First-principles data

compound	symmetry	case	method	remark	isotropic ⁴⁵Sc hyperfine coupling constant A$_{iso}$ [MHz]	b(⁴⁵Sc) (where A$_{∥}$ = a + 2b) [MHz]
4H-silicon carbide	-	F–Sc complex (F$_{\mathrm{C}}$–Sc$_{\mathrm{Si}}$), 4H polytype, charge +1, spin 1/2, on the hexagonal site of C and the quasi-cubic site of Si, about Cs symmetry, nucleus: Sc with 4 C at 2.08 to 2.94 Å and 1 F at 2.12 Å, part of the defect, 3.0 Å from the atom with the most spin	r²SCAN on HSE06 geometries	transition-metal guests' couplings missed their lab check	65.0	11.5
monoclinic hafnia	-	Sc–Cu complex (Sc$_{\mathrm{Hf}}$–Cu$_{\mathrm{i}}$), charge -1, spin 1/2, about C1 symmetry, nucleus: Sc with 7 O at 2.11 to 2.31 Å and 1 Cu at 2.58 Å, part of the defect, 2.58 Å from the atom with the most spin	DD-PBE0 on HSE06 geometries	transition-metal guests' couplings missed their lab check; this charge is never the stable one	-2.05	0.40
ordered Hf$_{0.5}$Zr$_{0.5}$O$_{2}$	Pc, monoclinic	Sc–Sc complex (Sc$_{\mathrm{Hf}}$–Sc$_{\mathrm{Hf}}$), polar orthorhombic phase, Hf and Zr in alternate (001) planes, charge -1, spin 1/2, about C1 symmetry, nucleus: Sc with 7 O at 2.06 to 2.30 Å, part of the defect, 2.25 Å from the atom with the most spin	r²SCAN on HSE06 geometries	transition-metal guests' couplings missed their lab check; this charge is never the stable one	-13.1	0.51
baddeleyite (zirconium dioxide)	-	Sc–Y complex (Sc$_{\mathrm{Zr}}$–Y$_{\mathrm{Zr}}$), charge -1, spin 1/2, about C1 symmetry, nucleus: Sc with 7 O at 2.08 to 2.28 Å, part of the defect, 2.15 Å from the atom with the most spin	r²SCAN on HSE06 geometries	transition-metal guests' couplings missed their lab check; this charge is never the stable one	-15.7	0.30